[DFT (r2SCAN)] a-InGaZnO4 cooled at a rate of 270 × 10¹² K/s, H atom (of a hydroxyl; nearest O at 0.978 and 1.86 Å; its O has Zn at 2.06 Å (which has 4 O), In at 2.11 Å (5 O), Zn at 2.26 Å (5 O)) at interstitial H (charge +1; as a hydroxyl; nearest metals Zn at 2.2 Å, Ga at 2.4 Å, Zn at 2.6 Å, Zn at 2.7 Å and In at 2.7 Å) (remark: such values missed their lab check, which had only other elements; a learned potential made the glass): ²H quadrupole coupling constant C_Q = 0.247 MHz, electric field gradient asymmetry parameter = 0.13